DFT (PBEsol) run on orthorhombic ZnCd₂S₂Te (space group Imm2, #44) finished: electron effective mass = 0.08 electron masses
DFT (PBE) run on trigonal ordered Mg₀.₅Zn₀.₅O (space group P3m1, #156), 1 + 1 superlattice finished: electron effective mass = 0.25 electron masses
DFT (r2SCAN) run on tetragonal ordered ThNBr₀.₅Cl₀.₅ (space group P4mm, #99), 1 + 1 superlattice finished: electron effective mass = 0.72 electron masses
DFT (PBE) run on MgCd3Se4 (space group P-43m) finished: electron effective mass = 0.10 electron masses
DFT (PBE) run on MgCd3S4 (space group P-43m) finished: electron effective mass = 0.17 electron masses
DFT (LDA) run on AsSI (space group Pnma) finished: electron effective mass = 0.23 electron masses
WC run on monoclinic ordered PbS₀.₅Se₀.₂₅Te₀.₂₅ (space group Pm, #6) (remark: doubtful: the cells may differ in a second way, such as a distortion that only some of them made, so their differences needn't come from the stated change) finished: electron effective mass = 0.35 electron masses
MS2 run on trigonal Mg₂PbHgSe₄ (space group P3m1, #156), 3 + 3 superlattice (remark: doubtful: the gap is so narrow that the bands may be inverted) finished: electron effective mass = 0.16 electron masses
PW91 run on BaSrO4 (space group P4/mmm), 1 + 1 superlattice finished: electron effective mass = 0.59 electron masses
DFT (r2SCAN) run on monoclinic ordered Hf₀.₅Zr₀.₅SnO₄ (space group P2₁, #4), 2 + 2 superlattice finished: electron effective mass = 0.43 electron masses
DFT (PBE) run on monoclinic ordered Al₀.₅Ga₀.₅PO₄ (space group C2, #5), 2 + 2 superlattice finished: electron effective mass = 0.69 electron masses
DFT (PBEsol) run on hexagonal ordered Rb₀.₅Li₀.₅Se (space group P6₃/mmc, #194) finished: electron effective mass = 0.61 electron masses